A nearest-neighbor C_Ge–Bi_Ge pair in alpha-Ge (at the measured lattice, charge 0, spin 1/2, about C3v symmetry, nucleus: Ge with 3 Ge at 2.43 Å and 1 Bi at 2.72 Å, 4.47 Å from the atom with the most spin, mean of 3 alike) was studied in HSE (remark: the isotropic part lacks core polarization), where its ⁷³Ge principal hyperfine coupling constant of smallest magnitude equals -14.6 MHz, its ⁷³Ge A-tensor principal component (second largest in magnitude) equals -15.0 MHz and its ⁷³Ge principal hyperfine coupling constant (largest in magnitude) equals -26.2 MHz.